Simulation summary

formula  symmetry  system  theory  remark  work function [eV]
Ag  Fm-3m  free-standing 0.78 nm diameter [110] nanowire, 8 atoms per repeat  PBEsol on rescaled r2SCAN geometries  this method missed its lab check on elements' work functions  4.46